Computed values

Crystal; Method; Remark; Rate constant k_hop(25 °C) per path, easiest direction [s⁻¹]; Rate constant k_hop(100 °C) per path, easiest direction [s⁻¹]; Rate constant k_hop(250 °C) per path, easiest direction [s⁻¹]; Rate constant k_hop(400 °C) per path, easiest direction [s⁻¹]
a single Ti adatom on Mo(110) under 1.5% of biaxial tension; transition-state theory on r2SCAN+rVV10; not checked against measurements; 1.7e+06; 3e+07; 8.1e+08; 5e+09
atomic Pt on a single ZrS2 sheet (1T polytype, isolated adatom); transition-state theory on r2SCAN+rVV10; this method missed its lab check on barriers; 16; 2700; 990000; 2.6e+07